ordered GaTe<sub>0.5</sub>Se<sub>0.5</sub> (space group P3m1), neutral Se vacancy (site 2 of 2), pure-element reservoirs, 32-atom supercell by LDA (remark: doubtful: it includes the strain energy of another functional's geometry) => energy of formation 3.2 eV
O<sub>2</sub>Sc<sub>2</sub>Se (space group I4/mmm), neutral O vacancy, pure-element reservoirs, 25-atom supercell by PBE (remark: doubtful: it includes the strain energy of another functional's geometry) => energy of formation 5.4 eV
titanium disulphide (space group I4<sub>1</sub>/amd), neutral interstitial S, supercell size: 24 atoms, chemical potential limit: S-rich by PBEsol => energy of formation 1.1 eV
ordered Mg<sub>0.375</sub>Zn<sub>0.625</sub>S (space group Pm), neutral Mg vacancy (site 3 of 3), pure-element reservoirs, 32-atom supercell by r²SCAN => energy of formation 6.0 eV